Computed values

| Compound | Case | Method | Remark | Result |
|---|---|---|---|---|
| GeSe with an amorphous structure | reaction Ge-Ge + H2S → Ge-SH + H-Ge of one molecule with one Ge-Ge bond, single bond picked as typical, 2.6 Å, attacked Ge with Se/Ge neighbour counts 3/1, leaving Ge with Se/Ge counts 2/1, angles 94° and 103° to the bond | transition-state theory on r2SCAN+rVV10 | not checked against measurements; a learned potential made the glass; other bonds change too; includes the molecule's move from another atom, where it may react more easily; the attacked bond doesn't fully break; no tunnelling or back reaction | log10 of the prefactor in s⁻¹ (including the zero-point term, 25 °C) 13.8; log10 of the rate constant in s⁻¹ (once the molecule is beside the bond, 400 °C) 5.4; log10 of the prefactor in s⁻¹ (including the zero-point term, 400 °C) 13.5; log10 of the rate constant in s⁻¹ (once the molecule is beside the bond, 900 °C) 8.8; log10 of the prefactor in s⁻¹ (including the zero-point term, 900 °C) 13.4 |
| borosilicate glass (BSG) with 4 B atoms per 15 Si atoms (Si30B8O72 cell) | reaction B-O + HCl → B-Cl + H-O of one molecule with one B-O bond, for cleavage of one typical 1.36 Å bond between the B under attack (bound to 3 O) and the departing O (bound to 1 B and 1 Si, bond angle 149°) | transition-state theory on r2SCAN+rVV10 | not checked against measurements; the glass is a bond-switching model; the attacked bond doesn't fully break; no tunnelling or back reaction | log10 of the prefactor in s⁻¹ (including the zero-point term, 900 °C) 12.1 |
| OSG network (SiCOH) of composition Si32C16O48H32 whose bridging units are 25% CH2 | reaction Si-C + H2S → Si-SH + H-C of one molecule with one Si-C bond, attack at the Si of one SiO2C2 unit, 1.86 Å bond taken as typical, leaving C attached to 2 H and 2 Si at 107°, 110° and 115° to this bond | transition-state theory on r2SCAN+rVV10 | not checked against measurements; the glass is a bond-switching model; no tunnelling or back reaction | log10 of the prefactor in s⁻¹ (including the zero-point term, 25 °C) 12.2; log10 of the rate constant in s⁻¹ (once the molecule is beside the bond, 400 °C) -10.7; log10 of the rate per bond in s⁻¹ (in equilibrium with the gas at 1 bar, 400 °C) -14.4; log10 of the prefactor in s⁻¹ (including the zero-point term, 400 °C) 11.8; log10 of the rate constant in s⁻¹ (once the molecule is beside the bond, 900 °C) -1.2; log10 of the rate per bond in s⁻¹ (in equilibrium with the gas at 1 bar, 900 °C) -5.9 |
| amorphous HfSiO4 | reaction Si-O + H2S → Si-SH + H-O of one molecule with one Si-O bond, at one 1.63 Å bond picked for a low transition state, with the attacked Si bonded to 4 O, and the leaving O to 1 Si and 1 Hf at an angle of 121° to the bond | transition-state theory on r2SCAN+rVV10 | not checked against measurements; a learned potential made the glass; other bonds change too; the highest of 2 saddles; includes the molecule's move from another atom, where it may react more easily; rough, as the saddle's unstable mode wasn't resolved; no tunnelling or back reaction | log10 of the prefactor in s⁻¹ (including the zero-point term, 25 °C) 12.0; log10 of the prefactor in s⁻¹ (including the zero-point term, 400 °C) 12.3; log10 of the prefactor in s⁻¹ (including the zero-point term, 900 °C) 12.4 |